Formula, Symmetry, Case, Method, Result
Nb2Ti(101) surface, I4/mmm, 12.4 Å slab, PBEsol, surface energy γ 2.20 J m-2
Ti6C2O(001) surface, P4_2/mnm, 4.6 Å slab, r2SCAN+D3(BJ)-ATM, workfunction 3.52 eV
V5Hf, P2/m, -, PET-OMAD-S (machine-learned potential), Hill-averaged shear modulus G_H 28.18 GPa; VRH-averaged elastic modulus E 79.44 GPa; isotropic Poisson ratio (VRH) 0.410; polycrystalline longitudinal elastic wave velocity v_l 4.681 km s⁻¹; polycrystalline shear wave velocity 1.832 km s⁻¹; elastic-constant Debye temperature T_D 254.8 K
CuPtScMg, F-43m, "neutral Pt on the Mg site (Pt_Mg), 32-atom supercell", PBEsol, DOS near E_F (about ±0.4 eV) 0.553 states/eV per atom